DFT results

At the DFT (LDA) level, L12 Co$_3$Ti in Pm$\bar{3}$m, no. 221 shows a net magnetization of 0.00 Bohr magnetons per atom.
According to hybrid DFT (HSE06), Ru$_2$V$_2$Ti$_2$TaZr in P$\bar{4}$m2, no. 115 has a formation enthalpy of -0.54 eV/atom.
In the lab, CuGaTe2 (I-42d) shows a band gap of 1.24 eV (chalcopyrite, direct). According to GW (G₀W₀@PBE), chalcopyrite copper gallium telluride has a theoretical energy gap of 0.97 eV.
At the DFT (LDA) level, half-Heusler TiNiGe in F-43m shows a bulk modulus B of 176 GPa.
According to AM05, dreyerite (bismuth vanadate) (+2.4% biaxial strain in the (001) plane) has a theoretical minimum vertical band gap of 2.798 eV.
At the DFT-PBEsol level, NiSc$_2$C$_4$ in Ibam, no. 72 shows a formation enthalpy of -0.30 eV/atom.
At the DFT-PBEsol level, YGdAs$_2$ in R$\bar{3}$m, no. 166 shows a net magnetization of 1.74 Bohr magnetons per atom.
At the SevenNet-l3i5 (machine-learned potential) level, BiCaCs in P4/nmm, no. 129 (at 3 GPa) shows a bulk modulus B of 27 GPa.
At the BLYP level, Bi$_2$GaTi$_3$Zr$_3$ in P$\bar{6}$2m, no. 189 (+2.4% biaxial strain in the (0001) plane) shows a DOS near E$_F$ (about ±0.2 eV) of 0.459 states/eV per atom.
According to vdW-DF3-opt1, AgCo3Al4 in P4/mmm has an atomic volume of 12.5 Å^3/atom.
According to MEAM (force field), CuPt in Pm$\bar{3}$m, no. 221 has an energy relative to the Pmmn phase of 139.7 meV atom⁻¹.
At the DFT (r2SCAN) level, NiPd$_6$Co$_2$ in Fmmm, no. 69 (+0.75% biaxial strain in the (001) plane) shows a DOS near E$_F$ (about ±0.2 eV) of 0.785 states/eV per atom, a spin polarization P close to the Fermi level of -58.25 %, a maximum local spin moment of 2.243 μ_B, a strain energy E$_s$ of 0.836 meV atom⁻¹ and a mean in-plane stress σ$_∥$ (positive = tensile) of 1.315 GPa.
According to hybrid DFT (HSE06), MoCrV2 in P4/mmm has an atomic volume of 13.0 Å^3/atom.
According to r2SCAN+SOC, Ta$_3$O$_8$ in Pmma, no. 51 (+1.5% uniaxial strain along [010], other dimensions held) has a DOS near E$_F$ (about ±0.4 eV) of 0.428 states/eV per atom.
According to N12, Tl$_2$PtF$_6$ in P$\bar{3}$m1, no. 164 (+3% uniaxial strain along [1-100]) has a theoretical minimum vertical band gap of 2.291 eV.
At the PET-OMat-S (machine-learned potential) level, Ga7As6Sb in R3m shows a lowest optical phonon frequency at Γ (imaginary shown as negative) of 31.26 cm^-1.
At the DFT (r2SCAN) level, Nb$_3$Si$_2$ in P4/mbm, no. 127 (-0.8% biaxial strain in the (100) plane) shows an atomic volume of 15.7 Å^3/atom.
According to WC, SnGaFe in Pmmm, no. 47 (remark: not the ground state; doubtful) has a DOS near E$_F$ (about ±0.2 eV) of 0.787 states/eV per atom and a mean carrier speed at the Fermi energy of 3.984 10⁵ m/s.
According to RS-DDH, RbFeF6 in R-3 (on the lattice of KFeF6) has a maximum local spin moment of 2.807 μ_B.
At the DFT-PBEsol level, TaTiSi in I4/mmm, no. 139 shows a formation enthalpy of -0.57 eV/atom.
At the hybrid DFT (HSE06) level, In$_2$ZnPt$_2$ in P$\bar{3}$m1, no. 164 (at 8 GPa) shows a C$_{33}$ of 310.9 GPa, a C$_{44}$ of 70.64 GPa, a polycrystalline Poisson's ratio ν (Hill average) of 0.344, a speed of sound (longitudinal, polycrystalline) of 4.400 km/s, a polycrystalline transverse sound velocity of 2.145 km/s and a Debye temperature derived from elastic moduli of 275.5 K.
According to PET-MAD-S 1.6 (machine-learned potential), Cu4Al3 in R3 has a Voigt–Reuss–Hill shear modulus of 30.39 GPa, a Hill-averaged Young's modulus of 83.80 GPa, an energy relative to the Immm phase of 28.77 meV atom⁻¹, a polycrystalline Poisson's ratio ν (Hill average) of 0.379, a speed of sound (longitudinal, polycrystalline) of 5.024 km/s and a polycrystalline transverse sound velocity of 2.219 km/s.
According to DFT (r2SCAN), Pb$_2$FeMn$_3$F$_{12}$ in C2, no. 5 has a mass per unit volume of 5.202 g/cc, a mean distance to the closest neighbouring atom of 2.129 Å, an a-axis lattice constant of 11.79 Å, a b-axis lattice constant of 9.524 Å, a c lattice constant of 5.555 Å and a ∠(a, c) of the conventional cell of 118.0 deg.
According to DFT (LDA), Sc$_4$PTeSeS in P2/m, no. 10 has a DOS near E$_F$ (about ±0.2 eV) of 0.471 states/eV per atom.
At the r2SCAN+rVV10 level, NiSe$_5$SF$_2$ in P1, no. 1 (remark: doubtful: two programs disagree under rev-vdW-DF2) shows a theoretical energy gap of 0.90 eV.
According to CHGNet 0.3.0 (machine-learned potential), Ba4Zr3S10 in I4/mmm has an atomic volume of 26.9 Å^3/atom.
According to DFT (r2SCAN), Ge2Si3 in Imma has an atomic volume of 21.1 Å^3/atom.
According to hybrid DFT (HSE06), MgCd2Te3 in Cc (-0.5% uniaxial strain along [010]) has an atomic volume of 34.7 Å^3/atom.
According to hybrid DFT (HSE06), Au5Cu3 in I4mm (at 4 GPa) has a DOS near E$_F$ (about ±0.2 eV) of 0.223 states/eV per atom.
At the DFT (r2SCAN) level, MgAg2Zn in P4/mmm (remark: doubtful: the k-mesh, or the interpolation on it, may be too coarse) shows a mean distance to the closest neighbouring atom of 2.811 Å, an a-axis lattice constant of 4.267 Å and a c lattice constant of 3.661 Å.
According to DFT-PBEsol, Ba2PbTe3 in P-3m1 (-1% biaxial strain in the (0001) plane) has a theoretical energy gap of 1.70 eV.
At the OFR2 level, Zn$_4$Te$_3$S in Amm2, no. 38 shows an atomic volume of 26.7 Å^3/atom.